DFT results

spin-polarised G₀W₀@r²SCAN (with r²SCAN+U's spin-orbit coupling added) predicts that spinel nickel germanate (start: r²SCAN) has an E_g (r²SCAN+G₀W₀+SOC) of 3.66 eV, an exchange splitting of the conduction band edge from G0W0 on top of r2SCAN including spin-orbit coupling of 0.00 eV and an E(lowest empty d) − E_CBM (G₀W₀/r²SCAN + SOC) of 0.87 eV.